rSCAN run on RuCo2NiSi8 [P4/mmm], +3% biaxial strain in the (001) plane, other dimensions held finished: electronic DOS in a window of about ±0.4 eV centered on the Fermi energy = 0.376 states/eV per atom